DFT results

Calculations on a 2D sheet of S4 Ta1 W1 (using the TaWSe$_4$ cell parameters) with PBE yield an electron work function of 5.93 eV.
With HSE03, we obtain for a 2D sheet of iron diiodide (FeI$_2$) (remark: doubtful: this k-mesh is coarse for a metal) an electron work function of 5.19 eV.
With PBE, we obtain for a 2D sheet of Bi2 Fe1 Se4 (remark: doubtful) an electron work function of 4.26 eV.
Calculations on a 2D sheet of Br1 P1 Ta1 with PBE (remark: doubtful) yield an electron work function of 3.94 eV.
Calculations on a 2D sheet of Re1 S3 Se1 W1 with r2SCAN (remark: doubtful) yield an electron work function of 3.78 eV.
Calculations on a 2D sheet of Re2 S3 Se1 with r2SCAN (remark: doubtful) yield an electron work function of 4.43 eV.
With LDA, we obtain for a sheet of HfNbS4 (+1% biaxial strain in its plane) an electron work function of 5.60 eV.
Calculations on a 2D sheet of Pt1 Se4 W1 with PBE yield an electron work function of 4.87 eV.
Calculations on a 2D sheet of Hf1 Se2 Sn1 Te2 (biaxially strained in plane by +3%) with RPBE (remark: doubtful) yield an electron work function of 5.60 eV.
Calculations on a sheet of NbMoSe4 with LDA yield an electron work function of 5.76 eV.
With PBEsol, we obtain for a 2D sheet of cupric telluride (CuTe) an electron work function of 4.40 eV.
Calculations on a sheet of Zr2TaNbS4Se4 (+1.5% biaxial strain in its plane) with r2SCAN (remark: doubtful) yield an electron work function of 5.24 eV.
Calculations on a sheet of Ge with PBE yield an electron work function of 4.74 eV.
Calculations on a 2D sheet of Hf1 Se4 Ta1 (biaxially strained in plane by -2%) with PBE yield an electron work function of 4.84 eV.
With PBEsol, we obtain for a 2D sheet of S2 Se2 Sn1 Zr1 (uniaxial strain of -1% parallel to the shortest primitive vector) (remark: doubtful) an electron work function of 5.94 eV.
With HSE03, we obtain for a sheet of CrNbSe4 (remark: doubtful: this k-mesh is coarse for a metal) an electron work function of 5.64 eV.
With r2SCAN, we obtain for a 2D sheet of Ni3 Te8 V1 (biaxially strained in plane by +2.25%) an electron work function of 4.72 eV.
With PBE, we obtain for a sheet of WMoTe4 an electron work function of 4.50 eV.
With optB88-vdW, we obtain for a sheet of Zr2P2ClBr (-2% biaxial strain in its plane) (remark: doubtful) an electron work function of 4.15 eV.
With PBEsol, we obtain for a 2D sheet of Te4 V1 W1 (using the WMoTe$_4$ cell parameters) an electron work function of 4.90 eV.
With PBEsol, we obtain for a 2D sheet of niobium(IV) telluride (NbTe$_2$) an electron work function of 5.06 eV.
Calculations on a sheet of MoReS4 with LDA yield an electron work function of 4.61 eV.
Calculations on a 2D sheet of Se1 Te1 W1 (uniaxial strain of +1.5% parallel to the shortest primitive vector) with PBE yield an electron work function of 4.60 eV.
With PBE+D3, we obtain for a 2D sheet of As1 In1 S4 an electron work function of 6.16 eV.